the Σ9 (114)[1-10] symmetric tilt grain boundary in diamond-cubic Ge by DFT (r2SCAN) (remark: a lower structure may exist; may depend on the cell's size; the boundary is a wide layer) => shortest Ge-Ge distance 2.42 Å